At the r2SCAN level, GaAlB₂N₄ (P3m1) shows a unit-cell edge length a of 2.861 Å and a lattice parameter c of 18.92 Å.

At the PBEsol level, a neutral vacant Sn site (site 2 of 5) in Sn₅Ge₄Si (Cm) (30-atom cell) shows an electronic DOS in a window of about ±0.4 eV centered on the Fermi energy of 0.260 states/eV per atom.

At the PBEsol level, FeIrCo₄(110) surface (Pmmm) (6.2 Å film) (remark: not the ground state) shows an average nearest-neighbor distance of 2.450 Å, an extent of the slab's atomic coordinates along the surface normal of 4.144 Å and a minimum nearest-neighbour distance of 2.404 Å.

At the PBEsol level, neutral interstitial Sr in Sr₅InGa₅ (P-6m2) (33-atom cell, from the pure elements) shows an energy of formation of 2.49 eV.